According to DFT-r2SCAN, TiRu₂OsAl₂ (space group Pmma) has a ΔE_f of -0.74 eV per atom. According to DFT-r2SCAN, Co4Sc3Cr2V3O16 (space group P2) has a ΔE_f of -2.51 eV per atom. At the r²SCAN+rVV10 level, In₁₅CmTe₈Se₁₆ (space group Cm) shows a ΔE_f of -0.63 eV per atom. According to DFT-HSE06, Ba₂IrNbO₆ (space group P6₃mc) has a ΔE_f of -2.45 eV per atom. According to DFT-r2SCAN, KTiO2 (space group R-3m) has a ΔE_f of -2.59 eV per atom. At the DFT-r2SCAN level, Lu₂CrO₆ (space group P2₁2₁2₁) shows a ΔE_f of -2.85 eV per atom. At the r²SCAN+rVV10 level, Na₂MgTi(PO₄)₂(SO₄) (space group Cc) shows a ΔE_f of -2.51 eV per atom. According to DFT-r2SCAN, SrCa₂N₂ (space group P3̄m1) has a ΔE_f of -0.83 eV per atom. At the r²SCAN+rVV10 level, Sr₃AgAsTe₂ (space group P6₃/mmc) shows a ΔE_f of -1.55 eV per atom. At the DFT-r2SCAN level, RbBa3Ir6O19 (space group P-3m1) shows a ΔE_f of -1.31 eV per atom. According to DFT-r2SCAN, Zr₄Mn₃Fe₃Pd₂ (space group P6̄m2) has a ΔE_f of -0.27 eV per atom. According to DFT-r2SCAN, Na₈WO₆ (space group R3̄) has a ΔE_f of -1.70 eV per atom. According to DFT-r2SCAN, Ra2InPaO6 (space group P-3m1) has a ΔE_f of -3.03 eV per atom. According to DFT-r2SCAN, Rb₂MgZn₂Si₂H₁₂ (space group R3̄m) has a ΔE_f of -0.15 eV per atom. According to DFT-r2SCAN, Ti₅N₄ (space group P3̄m1) has a ΔE_f of -1.79 eV per atom. According to r²SCAN+rVV10, PbSc₂S₄ (space group Fd3̄m) has a ΔE_f of -1.70 eV per atom. According to r²SCAN+rVV10, SrCdAs₂ (space group Pnma) has a ΔE_f of -0.78 eV per atom. At the DFT-r2SCAN level, AgPd2GaSe4 (space group Pmmn) shows a ΔE_f of -0.39 eV per atom. According to r²SCAN+rVV10, InAl₆Sb₇ (space group P6₃) has a ΔE_f of -0.23 eV per atom. At the DFT-r2SCAN level, V₈GeSi₉As₆ (space group Cm) shows a ΔE_f of -0.42 eV per atom. At the r²SCAN+rVV10 level, Mg4MnO5 (space group I4/m) shows a ΔE_f of -2.81 eV per atom. At the r²SCAN+rVV10 level, Cs₂InGaTeS₃ (space group C2/c) shows a ΔE_f of -1.16 eV per atom. According to DFT-r2SCAN, 211 MAX phase Ta₂AlC has a ΔE_f of -0.59 eV per atom. At the DFT-r2SCAN level, K₃InS₃ (space group C2/m) shows a ΔE_f of -1.28 eV per atom.